Task: estimate the r2SCAN+rVV10 result for an N atom (bonded to 2 H and C, and to Al of the surface) of intact adsorbed tBuNH2 on amorphous Al2O3 with 7.2 OH per nm² (coverage 0.90 per nm²) (remark: one small patch, and a learned potential made the glass; the surface is metastable, as it has a lower form).
Answer: bond length N-H 1.02 Å, bond length N-C 1.50 Å, bond length N-Al (to the surface) 2.07 Å and height above the adsorbate-free surface's top heavy atom 0.2 Å

Q: What does r2SCAN+rVV10 give for the reaction O-SiMe2(NMe2)* + H → O-SiMe2(NMeCH2)* + H2 (hydrogen abstraction by a radical; following O-H* + SiMe2(NMe2)2 → O-SiMe2(NMe2)* + HNMe2; the grafted Si is bonded to one O of the surface) on low-cristobalite SiO2(101) with 4.9 single silanol groups per square nanometre (lateral cell area of 1.63 nm²) (remark: not checked against measurements)?
A: The adsorption energy before reaction (negative if bound) is -0.05 eV, the reaction energy (from the separated reactants to the separated products) is -0.46 eV, the reaction energy (from the separated reactants to the adsorbed products, before desorption) is -0.48 eV and the desorption energy of the gaseous product is 0.03 eV.

Q: What does ωB97M-V/SMD//B3LYP-D4 give for the second transition state in the aqueous cleavage of the Sn-O bond of Sn(OH)3-OSn(OH)3 (a cluster model of SnO2) by NH2OH (by its O) (3 further explicit waters, etchant at 1 mol/L, a path on which the metal first binds the new group; at this point: 2 H transfers)?
A: The Sn-O Wiberg bond order (bond to the leaving group) is 0.38, the intrinsic atomic orbital charge on the central Sn is 1.93 e and the intrinsic atomic orbital charge on the leaving O is -0.86 e.

Task: estimate the r2SCAN+rVV10 result for NH2 adsorbed on a free sheet of graphene (coverage 0.77 per nm², intact) (remark: not checked against measurements).
Answer: adsorption energy (negative if bound) -0.16 eV